CrPSe₃ (Pnma) by r²SCAN+rVV10 => magnetization 0.32 T